At the HSE level, Ga₄AlP₄Sb (Cm, #8) shows an atomic volume of 21.9 Å3/atom.

According to GGA-PBEsol, the (010) surface plane of PbHfO₃ (lead hafnate) (P2₁/m, #11) (8.6 Å thick layer) has an E_vac − E_CBM of 2.39 eV.

According to HSE, W substituting for Ge (site 1 of 2) in Ge (P43212) (1 in 48) has a lattice parameter along the a axis of 5.947 angstrom, a cell parameter along the c axis of 7.071 angstrom, a mean distance between the dopant and its 4 nearest neighbours of 2.527 angstrom and a per-atom volume change ΔV/V_0 of 0.012 %.

According to HSE06+SOC, Li₂MgI₄ (Cmmm, #65) has a theoretical maximum gap around the Fermi energy of 3.966 eV and a theoretical highest occupied to lowest unoccupied eigenvalue gap of 3.966 eV.

At the optPBE-vdW level, a neutral Ge vacancy (VGe) (site 3 of 5) in Si₈CGe₇ (Pmm2, #25) (32-atom cell, chemical potentials of the pure elements) (remark: doubtful: it includes the strain energy of another functional's geometry) shows an E_f of 2.20 eV.

At the GGA-PBEsol level, a neutral P vacancy (VP) (site 3 of 6) in Ga₂AlP₃ (Cm, #8) (36-site supercell) (remark: doubtful) shows a net μ_spin per cell of 0.216 μ_B and a largest single-site spin moment (m_max) of 0.020 μ_B.

According to HSE03+SOC, the (10-11) surface of YScO3 (R-3) (18.2 Å film) (remark: doubtful: it includes the strain energy of another functional's geometry) has a surface energy of 1.73 J m-2.

At the r²SCAN level, Ir₂PdSi₂ (P4/mbm, #127) shows an E_f of -0.57 eV per atom.

At the r2SCAN+rVV10 level, neutral Cl on the Pd site (ClPd) in K₂PdF₃Cl (Amm2, #38) (28-site supercell) shows a net μ_spin per cell of 1 μ_B and a largest single-site spin moment (m_max) of 0.176 μ_B.

At the rMS-RPBEl level, the (100) surface plane of HgZnTe₂ (Pna2₁, #33) (11.5 Å thick layer) (remark: doubtful: it includes the strain energy of another functional's geometry) shows a surface energy of 0.09 J m-2.

According to HSE, a (10-11) film of YSi₂ (yttrium disilicide) (~8 Å thick, outermost Si replaced by Ga) has an average DOS within approximately ±0.2 eV of the Fermi level of 0.347 states/eV per atom.

At the HSE level, a neutral As vacancy (VAs) (4-fold site) in BaPt₂As₂ (I4/mmm, #139) (30-atom cell, chemical potentials of the pure elements) (remark: doubtful: it includes the strain energy of another functional's geometry) shows an E_f of 1.33 eV.

At the r²SCAN level, K₂PdSe₂ (Cmc2₁, #36) shows an atomic volume of 27.9 Å3/atom.

At the HSE level, Ga substituting for Hg (site 1 of 3) in Cd3Hg3S5Se (P1) (1 in 9) shows a theoretical maximum gap around the Fermi energy of 1.005 eV and a theoretical highest occupied to lowest unoccupied eigenvalue gap of 0.000 eV.

At the GGA-PBEsol level, VMoSi (P6̄2m, #189) shows an E_f of -0.46 eV per atom.

At the r²SCAN level, Cs₂SrPb₂Se₄ (C2/m, #12) shows a theoretical electronic band gap of 1.45 eV.